Computed values

| compound | space group | case | functional | remark | result |
|---|---|---|---|---|---|
| TaMnIrAl | F-43m | +1.5% uniaxial strain along [111] | GGA-PBEsol | without LO-TO splitting | highest optical phonon frequency at Γ 320 1/cm |
| tungsten hafnium oxide (WHf2O6) | C2, monoclinic | - | PET-OMat-S (machine-learned potential) | - | G_Hill 15.73 GPa; VRH Young's modulus 41.37 GPa; maximum zone-centre phonon frequency ω_max of the modelled cell 914.3 1/cm; Poisson's ratio from the Hill-averaged bulk and shear moduli 0.315; polycrystalline longitudinal elastic wave velocity vl 3.338 km/s; transverse elastic wave velocity in the polycrystal 1.736 km/s |
| magnesium zinc oxide (Mg2ZnO3) | I4/mmm, tetragonal | - | evGW0@PBEsol | - | theoretical band gap 4.85 eV |
| Sr5BaS2Se4 | C2/m, monoclinic | - | HSE | - | ΔHf -2.27 eV atom⁻¹ |
| cesium lithium aluminum chloride (Cs2LiAlCl6) | Fm-3m, cubic | under 1 GPa pressure | GGA-PBEsol | - | low-frequency dielectric constant 11.3 |
| Na2GeBr2Cl2 | Cmmm | +3% uniaxial strain along [010] | r²SCAN | - | volume per atom 27.3 Å^3/atom |
| cesium thallium vanadium selenide (Cs2TlVSe4) | I-42m, tetragonal | - | LDA | - | volume per atom 31.9 Å^3/atom |
| BeAuVO4 | I-4 | on the lattice of BeAgVO4 | GGA-PBEsol | without LO-TO splitting | highest optical phonon frequency at Γ 849 1/cm |